Simulation summary

| Crystal | System | Method | Remark | Stable charge across the gap of GaN [e] |
|---|---|---|---|---|
| C on N's site with added H near the interface of pseudomorphic Al0.25Ga0.75N on GaN(0001) | Al0.25Ga0.75N/GaN interface 1, gallium-polar (0001) orientation of the GaN, 4.2 Å into the GaN | TASK | one site in one model; shallow levels aren't counted | 0.00 |
| an N dangling bond (backed by two Si) with added H near the interface of Si3N4 on the polar faces of GaN | 3.3 Å into the amorphous Si3N4 from interface 1, the Ga face, (0001), of GaN against Si3N4 | hybrid DFT (HSE06) | one site in one model; shallow levels aren't counted; a lower structure may be missing; a form with H as a separate proton is probably lower | 0.00 |